Task: estimate the LAK on r²SCAN geometries result for an O atom (bonded to 2 In and 2 Zn at 1.91 to 2.49 Å) in amorphous InGaZnO4 of low density (5.53 g/cm³) (defect-free, quenched sample 7) (remark: such values missed their lab check; a learned potential made the glass).
Answer: oxygen-17 quadrupolar coupling C_Q 2.82 MHz